DFT results

Crystal & Case & Functional & Remark & Result \\
\hline
the aqueous oxidation of the Si-H bond of SiH(SiH3)2-H (a cluster model of silicon) by H2O2 with HCl & 3 further explicit waters, etchant at 1 mol/L, its parts already together, one-step oxidation & DLPNO-CCSD(T)/CBS//B3LYP-D4 plus ωB97M-V/SMD solvation & this method missed its lab check; the change with temperature is unreliable & common logarithm of the transition-state theory (TST) rate per bond per second with 1 molar pre-associated etchant at 80 °C -7.3 \\
(110) surface of niobium carrying 3.3 F per nm² on the terrace & etch step *NbF3 + *F → NbF4(g) (the Nb is an adatom, and takes F from the terrace), in-plane supercell area: 1.23 nm2 & r²SCAN+rVV10 & not checked against measurements; the initial surface has a lower form; the open-shell product is less sure & energy of reaction with the products at infinite separation 3.74 eV \\